Calculated properties

| compound | symmetry | system | functional | result |
|---|---|---|---|---|
| Sr<sub>3</sub>Sc<sub>2</sub>O<sub>7</sub> | I4/mmm | biaxial ε<sub>∥</sub> = -0.75%, (001) plane | r2SCAN | electronic density of states near the Fermi level (within about 0.4 eV) 0.910 states/eV per atom; E<sub>strain</sub> 1.421 meV per atom; mean in-plane stress σ<sub>∥</sub> (positive = tensile) -1.885 GPa |
| C<sub>14</sub>H<sub>8</sub>Fe<sub>2</sub>N<sub>6</sub>O<sub>4</sub>S<sub>4</sub> | P-1 | P = 4 GPa | DD-RSH-CAM | max. atomic spin moment m<sub>s</sub> 3.693 μB |
| Ti<sub>5</sub>Ni<sub>6</sub>Al | Immm | at the lattice parameters of Ti<sub>5</sub>Ru<sub>6</sub>Al | MACE-MPA-0 (machine-learned potential) | polycrystalline shear modulus in the Voigt-Reuss-Hill approximation 26.19 GPa; modulus of elasticity (Hill average) 72.51 GPa; ν<sub>H</sub> 0.384; polycrystalline P-wave velocity 4.840 km s⁻¹; polycrystalline shear wave velocity 2.099 km s⁻¹; θ<sub>D</sub> from the mean sound velocity 290.2 K |
| WMo<sub>3</sub> | P2/m | +0.75% [001] uniaxial strain | WC | electronic density of states near the Fermi level (within about 0.2 eV) 0.597 states/eV per atom; average band velocity magnitude at E<sub>F</sub> 6.990 10⁵ m/s |
| Ca3Nb2TiO9 | P-3m1 | - | HSE06 | electronic density of states near the Fermi level (within about 0.4 eV) 0.184 states/eV per atom |
| Mg<sub>4</sub>Zn<sub>4</sub>S<sub>7</sub>Se | P3m1 | biaxial ε<sub>∥</sub> = +1.5%, (10-10) plane | HSE06 | computed smallest valence-to-conduction band gap at the same k-point 2.928 eV; E<sub>strain</sub> 3.357 meV per atom; mean in-plane stress σ<sub>∥</sub> (positive = tensile) 1.619 GPa |
| Ga<sub>5</sub>N<sub>2</sub>PSb<sub>2</sub> | R3m | P = 5 GPa | BEEF-vdW | electronic density of states near the Fermi level (within about 0.2 eV) 0.163 states/eV per atom |
| RhPt3 | Pm-3m | -1.2% biaxial strain in the (001) plane | PBEsol | V/N 14.5 Å3/atom |